Q: What does r2SCAN+rVV10 give for a free-standing (101) film of 7 cation layers cut from polar orthorhombic (Pca21) ZrO2 (polar axis c, bare) (remark: this method missed its lab check; it may have no barrier to the lower form; only metastable)?
A: The percentage change from bulk in the separation of cation layers 1 and 2 (labelled from the positively polarised face) is -0.4 %, the percentage change from bulk in the separation of cation layers 2 and 3 (labelled from the positively polarised face) is -2.8 %, the percentage change from bulk in the separation of cation layers 3 and 4 (labelled from the positively polarised face) is -5.5 %, the percentage change from bulk in the separation of cation layers 4 and 5 (labelled from the positively polarised face) is 6.0 %, the percentage change from bulk in the separation of cation layers 5 and 6 (labelled from the positively polarised face) is 8.3 % and the percentage change from bulk in the separation of cation layers 6 and 7 (labelled from the positively polarised face) is -16.2 %.